Computed values

Task: estimate the PBEsol result for W on Zr(0001) in pseudomorphic registry (remark: the same calculation in r2SCAN+rVV10 missed its lab check on wetting; includes a change of the substrate itself).
Answer: formation energy per atom of monolayer 1 relative to the unstrained bulk metal (negative = wetting) 1.69 eV, ΔEf (ML 2) per atom vs. unstrained bulk metal 0.24 eV, surface energy change Δγ at 1 ML, with the film metal referenced to its bulk 3.08 J/m², binding energy per atom of the first monolayer relative to free atoms (positive = bound) 7.45 eV and energy of the substrate-capped first monolayer relative to the uncapped overlayer, per film atom -1.03 eV

Q: What does r2SCAN give for N on O's site in amorphous In-Ga-Zn oxide (In:Ga:Zn = 2:1:1) (at an O site originally bonded to Ga at 1.84 Å, Zn at 1.86 Å, In at 2.14 Å) (remark: a learned potential made the glass; not checked against measurements, and a related check on crystals missed; one site in one model)?
A: The incorporation energy of ½N₂ into the O vacancy (initial charge 0, final charge -1, Fermi energy at the CBM, negative if exothermic) is 0.24 eV and the incorporation energy of ½N₂ into the O vacancy (initial charge +2, final charge -1, Fermi energy at the CBM, negative if exothermic) is 1.14 eV.

Q: What does r2SCAN-D4/SMD//B3LYP-D4 give for the aqueous etching reaction in which HF acts with ethanoic acid to split the Si–N bond of Si(NH₂)₂F-NHSiH₃ (a model cluster for Si3N4) (with 3 extra water molecules treated explicitly, 1 mol L⁻¹ preassembled etchant, via an associative pathway) (remark: this method missed its lab check)?
A: The free energy ΔG at 25 °C of transition state 5 (transfer of hydrogen) relative to the free reactants is -93.1 kJ mol⁻¹, the ΔG(INT5, adduct) at 25 °C relative to separated reactants is -107.7 kJ mol⁻¹, the free-energy change at 25 °C on going from the separated reactants to the sixth transition state (cleavage of the Si-N bond) is -86.0 kJ mol⁻¹ and the free energy of the product complex with respect to the isolated reactants at 25 °C is -106.0 kJ mol⁻¹.

Task: estimate the PBE0-D3(BJ)/SMD//B3LYP-D4 with 12 explicit outer waters result for the reaction [Cu(C₂H₇NO)(H₂O)]⁺ + C₂H₇NO ⇌ [Cu(C₂H₇NO)₂]⁺ + H₂O in aqueous solution (ligand, in any protonation state: ethanolamine) (remark: the same calculation in ωB97M-V/SMD missed its lab check; the method's mean absolute error on like measurements is 2.2 log units).
Answer: binding constant expressed as log10 K at 25 °C 5.9

Q: What does LAK on r2SCAN geometries give for an In atom (bonded to 5 O; 3.21 Å from the defect) at interstitial H (charge +1; as a hydroxyl; nearest metals Zn at 2.7 Å, In at 2.7 Å, In at 2.9 Å, Zn at 3.0 Å and In at 3.2 Å) in a-InZnO (In:Zn = 2:1) (remark: such values missed their lab check, which had only other elements; a learned potential made the glass)?
A: The ¹¹⁵In quadrupolar coupling constant C_Q is 208 MHz.

Task: estimate the PBEsol ΔSCF on r2SCAN+rVV10 geometries result for a surface O atom (bonded to Si, and to In of the adsorbate; 0.3 Å below the adsorbate-free surface's top heavy atom) beside reacted InMe2(OiPr) (turned into C5H14InO (with H from the slab, on O)) on low-cristobalite SiO₂ (101) facet terminated by single silanols at 4.9/nm² (adsorbed at an areal density of 0.61/nm²) (remark: its lab check passed, but had no case like this; other products may be lower).
Answer: EB(O 1s) (adsorbate-free surface E_vac = 0, calibrated to one experimental line) 535.87 eV and ΔBE(O 1s) vs. the substrate peak -2.07 eV

Q: What does PBEsol give for a copper interstitial defect in β-gallium oxide (at the lowest point of the migration energy curve) (remark: a rival form or path lies close; the supercell may bias an open shell's anisotropy; not checked against measurements)?
A: The lowest principal value of the elastic dipole tensor for q = +2, EF = E_VBM (positive = expansive) is 6.2 eV, the second-largest principal value of the elastic dipole tensor Pij at q = +2 with the Fermi level at the valence band edge (positive sign for expansion) is 13.0 eV and the highest principal component of the elastic dipole tensor, P_max (charge state +2, Fermi level at the valence band maximum, positive for expansion of the host) is 20.6 eV.

Task: estimate the r2SCAN + T-matrix and Boltzmann transport result for Hf on Be's site in wurtzite BeO (space group P63mc) (charge +2, no free-carrier scattering, 1e20 defects/cm³, averaged over directions) (remark: this method missed its lab check on dopants that give free carriers; the defect's scattering is probably a little low; rough, as an atom is too loosely held to be harmonic).
Answer: lattice contribution to thermal conductivity at 300 K including boundary scattering with Lb = 20 nm 40.8 W m⁻¹ K⁻¹, lattice contribution to thermal conductivity at 300 K including boundary scattering with Lb = 100 nm 79.9 W m⁻¹ K⁻¹ and lattice contribution to thermal conductivity at 300 K including boundary scattering with Lb = 1000 nm 107 W m⁻¹ K⁻¹

Task: estimate the PBEsol ΔSCF on r2SCAN geometries result for interstitial H in zinc-blende InP (space group F-43m) (charge +1, atom: P with 1 H at 1.42 Å and 3 In at 2.58 Å, 1.4 Å from the defect) (remark: such values missed their lab check, which had only other elements; one k-point can split like atoms by about 0.3 eV).
Answer: change in phosphorus 2p binding energy from its perfect-crystal value 0.86 eV

Task: estimate the CCSD(T)//ωB97X-D3(BJ) result for vapor-phase Si₂Cl₆ splitting into two neutral SiCl₃ species (remark: not checked against measurements).
Answer: BDE(0 K) 3.37 eV

Q: What does ωB97M-V/SMD//B3LYP-D4 give for the first transition state in the aqueous cleavage of the Ge-Si bond of Ge(OSiH3)2(SiH3)-SiH3 (a cluster model of SiGe under its native oxide) by OH⁻ (3 further explicit waters, etchant at 1 mol/L, associative path; at this point: Ge-O forms and H transfer)?
A: The Wiberg bond index of the Ge–Si bond to the leaving group is 0.93, the q_IAO(central Ge) is 0.83 e, the IAO partial charge of the leaving silicon atom is 0.43 e and the WBI(Ge–O, forming) is 0.19.

Q: What does PBEsol give for layered hexagonal (held flat) AlN with B on 8.33% of the cation sites (clamped to the wurtzite phase's (0001) plane at +3% biaxial strain, one quasi-random Al44B4N48 cell) (remark: not checked against measurements)?
A: The energy referenced to the wurtzite film is 210.8 meV per formula unit.

Q: What does r2SCAN+rVV10 give for the reaction Mg* + 2 F* + SiCl4(g) → Mg vacancy + MgFCl(g) + SiFCl3(g) at a top Mg atom (originally bonded to 5 F) on (110) MgF₂ surface (1.58 nm² supercell) (remark: this method missed its lab check on which materials etch)?
A: The overall ΔE per removed atom is 5.45 eV.

Q: What does PBE0-D3(BJ)//ωB97X-D3(BJ) give for gaseous Ni(OH)(Me-amd)⁺ (quartet, cation of: (N,N'-dimethylacetamidinato)(hydroxo)nickel) (remark: the doublet is spin-contaminated, so the true gap may differ much; a ground state's spin is unsure)?
A: The Eel(doublet) − Eel(quartet) is 0.09 eV.

Task: estimate the r2SCAN + T-matrix and Boltzmann transport result for a substitutional sulfur dopant in germanium (Ge) (charge state 0, defect concentration 1×10²⁰ cm⁻³, T = 300 K, within the RTA) (remark: this method missed its lab check; rough, as its electronic state depends on the k-points; sensitive to a small gap between the defect's levels).
Answer: frequency below which phonons contribute 50% of κL 1.1 THz and phonon mean free path at 50% cumulative thermal conductivity 360 nm

Q: What does HSE06 give for the complex formed by a vacancy on the oxygen sublattice and a vacancy on the oxygen sublattice in monoclinic hafnium oxide (charge +1, spin 1/2, on the O site with 4 Hf at a mean 2.20 Å and the O site with 3 Hf at a mean 2.08 Å, about C1 symmetry, nucleus: Hf with 6 O at 2.03 to 2.23 Å, 5.19 Å from the atom with the most spin) (remark: hardly checked against measurements for such a metal; the orbital term is left out, and may be large; the isotropic part lacks core polarization)?
A: The ¹⁷⁷Hf HFC principal value Aii (lowest in magnitude) is 10.3 MHz, the ¹⁷⁷Hf principal hyperfine coupling constant (middle by magnitude) is 10.7 MHz and the ¹⁷⁷Hf HFC principal value Aii (greatest in magnitude) is 15.8 MHz.

Task: estimate the HSE06+rVV10 on r2SCAN+rVV10 geometries result for Sb single atom on a free-standing 1H-MoS₂ monolayer with a single O-for-S substitution in the top S layer (remark: the same calculation in r2SCAN+rVV10 missed its lab check).
Answer: −ΔE_ads at the most stable site, relative to the free atom 0.42 eV, transition-state energy for penetration relative to the free atom 5.04 eV, energy relative to an adatom on the pristine sheet at its deepest site -0.12 eV and energy at the top of the pass-through path measured from the adatom state on the pristine monolayer 5.35 eV

Q: What does transition-state theory on ωB97M(2)//PBE0-D3(BJ) give for the gas-phase reaction Ga(OEt)3 + NH3 → Ga(NH2)(OEt)2 + EtOH (remark: not checked against measurements; the saddle lies below the separated products; the reactants first form a complex; the barrier from the reactants' complex may be much higher)?
A: The log10 of the effective first-order rate constant in s⁻¹ for 100 Pa of coreactant at 200 °C is 4.3, the log10 of the effective first-order rate constant in s⁻¹ for 100 Pa of coreactant at 300 °C is 4.0 and the log10 of the effective first-order rate constant in s⁻¹ for 100 Pa of coreactant at 400 °C is 3.8.

Q: What does HSE06 on r2SCAN geometries give for an O atom (bonded to 2 In and 1 Ga; 3.59 Å from the defect) at an O vacancy (charge 0; the missing O was bonded to 1 In and 2 Ga; nearest metals Ga at 1.6 Å, Ga at 1.7 Å, In at 2.2 Å, In at 3.3 Å and Ga at 3.5 Å) in a-InGaO (In:Ga = 1:2) (remark: such values missed their lab check; a learned potential made the glass)?
A: The nuclear quadrupole coupling constant C_Q of ¹⁷O is 5.18 MHz.

Q: What does r2SCAN + Boltzmann transport give for nickeline (NiAs) (space group P63/mmc) (remark: this method missed its lab check; the lattice has imaginary phonons at 295 K in one or more functionals)?
A: The electron-phonon resistivity at 673 K along [100] is 34.3 micro-ohm cm, the electrical resistivity due to phonon scattering at 673 K, current along c is 35.2 micro-ohm cm and the orientationally averaged phonon-limited resistivity at 673 K is 34.6 micro-ohm cm.

Task: estimate the LAK result for Hf₅CuPb₃ (space group #193) (cell and coordinates from the r²SCAN meta-GGA).
Answer: G/A (ballistic) across (0001) 0.609 ×10¹⁵ S/m², G/A (ballistic) across (10-10) 0.251 ×10¹⁵ S/m², G/A (ballistic) across (11-20) 0.252 ×10¹⁵ S/m² and G/A (ballistic) across (10-11) 0.506 ×10¹⁵ S/m²

Q: What does PBEsol give for an isolated Ir atom on 2×1-reconstructed Si(100) with each dimer atom capped by one H (not restricted to non-reactive adsorption) (remark: the same calculation in r2SCAN+rVV10 missed its lab check; it reacts with the surface, and a lower structure may well be missing)?
A: The binding energy relative to the free atom (positive = bound) is 6.72 eV.

Task: estimate the binary-encounter-Bethe (BEB) theory on Hartree-Fock orbitals with an ωB97M-V threshold result for gaseous GeCl3(NHtBu) (name: (tert-butylamino)trichlorogermane) (remark: not checked against measurements).
Answer: σ_ion (total, electron impact, 70 eV) 23.7 Å², σ_ion (total, electron impact, 100 eV) 23.1 Å², σ_ion (total, electron impact, 200 eV) 18.2 Å², σ_ion (total, electron impact, 500 eV) 10.6 Å² and σ_ion (total, electron impact, 1000 eV) 6.38 Å²

Task: estimate the ωB97M-V/SMD//B3LYP-D4 result for the Zr-O cleavage reaction in the wet etch of Zr silicate by aqueous HF₂⁻ (model cluster Zr(OH)₃-OSi(OH)₃) (pathway with the entering group first bound to the metal, at 1 M etchant with 3 more explicit waters) (remark: this method missed its lab check; includes the metal's uptake of water; the metal may hold too few waters; forms with a further bridge, which can be much lower, were left out).
Answer: electronic energy of the third intermediate relative to the separated reactants (with the bond whole and a new group other than water on the metal) -167.0 kJ/mol, electronic energy of the fourth saddle point (Zr–O dissociation step) relative to the separated-reactant asymptote -149.4 kJ mol⁻¹ and relative electronic energy of the product complex (separated reactants set to zero) -170.5 kJ mol⁻¹

Q: What does rev-vdW-DF2 give for solid Co(tBu-amd)2 (molecular crystal, space group Aea2, 2 formula units per primitive cell) (remark: this method missed its lab check on differences between like compounds; melting and decomposition are ignored; this method overstates metal-organics' vapor pressures, on average over tenfold; a very soft mode may overstate the entropy and pressure; this functional's sublimation energies depend on the pseudopotentials)?
A: The log₁₀[p_vap(25 °C)/Pa] is -1.4, the log₁₀[p_vap(75 °C)/Pa] is 1.7, the log₁₀[p_vap(125 °C)/Pa] is 3.9 and the sublimation point at 1 Torr is 357 K.

Q: What does ωB97M-V//ωB97X-D3(BJ) give for the gas-phase dissociation W(O)Me2⁺ → W(O)Me⁺ + CH3 (remark: not checked against measurements)?
A: The energy of dissociation at 0 K is 3.48 eV.

Task: estimate the rev-vdW-DF2//r2SCAN+rVV10 result for Mo(CO)6 adsorbed on a full inhibitor layer of butylphosphonic acid (bound by BuPO3H2 + OH* → PC4H10O3* + H2O; 5.4 per nm²), less one molecule per cell, on amorphous Al2O3 with 7.2 OH per nm² (1.11 nm² cell) (remark: not checked against measurements; one patch of a glass that a learned potential made; the reference layer relaxed to a lower form; the slab has a lower form).
Answer: molecular adsorption energy (negative if bound) -0.49 eV

Q: What does optB88-vdW//rev-vdW-DF2 give for the reaction Mo(N(CH3)2)* + H* → Mo* + HN(CH3)2* on Mo(111) (remark: this method puts whole depositions too far uphill)?
A: The surface reaction energy ΔE, each adsorbate in its own cell is 0.83 eV.

Q: What does r2SCAN ΔSCF on HSE06 geometries give for an added F atom (bonded to 1 Si at 1.60 Å; 0.4 Å into the amorphous SiO2 from the interface) at a Si dangling bond (backed by three C) with added F (charge 0; 0.2 Å into the 4H-SiC from the interface) in a stack of SiO₂/4H-SiC(11-20) (remark: atoms' shifts narrowly missed their lab check; one small model of the interface)?
A: The EB(F 1s) relative to E_VBM(4H-SiC), calibrated to one measured peak is 684.84 eV.

Task: estimate the r2SCAN+rVV10 result for In single atom on suspended monolayer h-BN with a single V_B defect (in its adsorbed configuration) (remark: this method missed its lab check).
Answer: out-of-plane distance from the centre plane of the sheet 1.23 angstrom

Q: What does r2SCAN give for a Zn atom (bonded to 5 O at 1.90 to 2.18 Å) in a-InGaZnO₄ (defect-free quenched configuration #2) (remark: such values missed their lab check; a learned potential made the glass)?
A: The ⁶⁷Zn C_Q is -17.8 MHz and the EFG asymmetry parameter η is 0.63.

Task: estimate the LAK on r2SCAN geometries result for an O atom (bonded to 1 In, 1 Ga and 1 Zn; 3.31 Å from the defect) at interstitial H (charge +1; as a hydroxyl; nearest metals Ga at 2.4 Å, Zn at 2.5 Å, Ga at 3.2 Å, In at 3.3 Å and In at 3.6 Å) in amorphous In-Ga-Zn oxide (In:Ga:Zn = 1:1:2) (remark: such values missed their lab check; a learned potential made the glass).
Answer: nuclear quadrupole coupling constant C_Q of ¹⁷O 4.00 MHz